Simulation summary

## BaAlH5 (Pmn21)
r²SCAN results
formation energy: -0.37 eV per atom